{"formula": "GaAl7N8", "sg": "No. 8", "case": "Be_Ga defect, alloy with ordered site occupancies", "xc": "HSE06 hybrid DFT", "remark": "not checked against measurements", "emission width at 300 K (electron capture at charge 0) [eV]": 0.70}
{"formula": "hexagonal BN", "case": "W_B defect", "xc": "HSE06 hybrid DFT", "emission width at 300 K (hole capture at charge 0) [eV]": 0.67}
{"formula": "cubic diamond (C)", "case": "O_C defect", "xc": "DD-RSH-CAM", "emission width at 300 K (electron capture at charge +1) [eV]": 0.54}
{"formula": "3C-SiC", "sg": "No. 216", "case": "Ag_Si defect", "xc": "HSE06 hybrid DFT", "emission width at 300 K (hole capture at charge -1) [eV]": 0.37}
{"formula": "In3AlAs4", "sg": "No. 215", "case": "Cu_In defect, alloy with ordered site occupancies", "xc": "HSE06 hybrid DFT", "remark": "this method missed its lab check on levels", "emission width at 300 K (hole capture at charge -2) [eV]": 0.19}
{"formula": "Al7BN8", "sg": "No. 8", "case": "Mo_B defect, alloy with ordered site occupancies", "xc": "HSE06 hybrid DFT", "emission width at 300 K (hole capture at charge 0) [eV]": 0.64}
{"formula": "2H-AlN", "case": "W_i defect", "xc": "DD-RSH-CAM", "remark": "a lower state may be missing; this method missed its lab check on levels", "emission width at 300 K (hole capture at charge +1) [eV]": 0.58}
{"formula": "ferroelectric LiNbO3", "sg": "No. 161", "case": "Ni_i defect", "xc": "HSE06 hybrid DFT", "remark": "a lower state may be missing; a charge may not be stable; this method missed its lab check on levels", "emission width at 300 K (electron capture at charge +3) [eV]": 0.78}
{"formula": "zinc-blende AlP", "case": "Ni_i defect", "xc": "DD-RSH-CAM", "remark": "a lower state may be missing; this method missed its lab check on levels", "emission width at 300 K (electron capture at charge +2) [eV]": 0.28}
{"formula": "zinc-blende AlAs", "case": "N_i defect", "xc": "DD-RSH-CAM", "remark": "a lower state may be missing; this method missed its lab check on levels", "emission width at 300 K (hole capture at charge -1) [eV]": 0.42}
{"formula": "rutile SnO2", "sg": "No. 136", "case": "Au_i defect", "xc": "DD-RSH-CAM", "remark": "a lower state may be missing; this method missed its lab check on levels", "emission width at 300 K (hole capture at charge +2) [eV]": 0.73}
{"formula": "CuAu-ordered GaAlAs2", "sg": "No. 115", "case": "Na_Al defect, alloy with ordered site occupancies", "xc": "HSE06 hybrid DFT", "remark": "may be too deep", "emission width at 300 K (electron capture at charge -1) [eV]": 0.28}
{"formula": "orthorhombic Ta3N5", "case": "B_N defect, at the 4c position, 4 × Ta at ⟨d⟩ = 2.14 Å", "xc": "DD-RSH-CAM", "remark": "an unsure finite-size correction", "emission width at 300 K (hole capture at charge +5) [eV]": 0.52}
{"formula": "ZnInGaO4", "sg": "No. 160", "case": "N_O defect, 3a site, CN = 3 (Ga), d_avg = 1.91 Å", "xc": "DD-RSH-CAM", "remark": "this method missed its lab check on levels", "emission width at 300 K (hole capture at charge -1) [eV]": 0.65}
{"formula": "sapphire (Al2O3)", "case": "Cu_Al defect", "xc": "DD-RSH-CAM", "remark": "this method missed its lab check on levels", "emission width at 300 K (electron capture at charge 0) [eV]": 0.87}
{"formula": "YAl3N4", "sg": "Cm", "case": "Ga on Y's site, an ordered alloy", "xc": "DD-RSH-CAM", "emission width at 300 K (electron capture at charge +1) [eV]": 0.63}
{"formula": "monoclinic HfO2", "sg": "No. 14", "case": "Au_Hf defect", "xc": "DD-RSH-CAM", "emission width at 300 K (hole capture at charge -2) [eV]": 0.76}
{"formula": "InAl7N8", "sg": "Cm", "case": "Cr on Al's site, an ordered alloy, on the 4b site with 4 N neighbours at a mean 1.89 Å", "xc": "HSE06 hybrid DFT", "remark": "this method missed its lab check on levels", "emission width at 300 K (electron capture at charge +1) [eV]": 0.68}
{"formula": "GeSi3", "sg": "No. 115", "case": "Mn_Ge defect, alloy with ordered site occupancies", "xc": "HSE06 hybrid DFT", "remark": "this method missed its lab check on levels", "emission width at 300 K (hole capture at charge -1) [eV]": 0.20}
{"formula": "yttrium aluminum garnet (Y3Al5O12)", "case": "Na_Al defect, 16a site, CN = 6 (O), d_avg = 1.92 Å", "xc": "DD-RSH-CAM", "remark": "a lower state may be missing; a charge may not be stable", "emission width at 300 K (electron capture at charge -1) [eV]": 0.79}
{"formula": "β-Ga2O3", "sg": "No. 12", "case": "Ta_Ga defect, Wyckoff position 4i, 6-fold coordinated by O, average bond length 2.00 Å", "xc": "HSE06 hybrid DFT", "remark": "a lower state may be missing", "emission width at 300 K (hole capture at charge +1) [eV]": 0.69}
{"formula": "MgO", "sg": "No. 225", "case": "B_O defect", "xc": "HSE06 hybrid DFT", "emission width at 300 K (hole capture at charge -1) [eV]": 0.71}
{"formula": "Si-I", "case": "C_i defect", "xc": "DD-RSH-CAM", "remark": "a lower state may be missing; this method missed its lab check on levels", "emission width at 300 K (electron capture at charge +1) [eV]": 0.24}
{"formula": "MgAl2O4 spinel", "sg": "No. 227", "case": "B_O defect", "xc": "DD-RSH-CAM", "emission width at 300 K (hole capture at charge +2) [eV]": 0.98}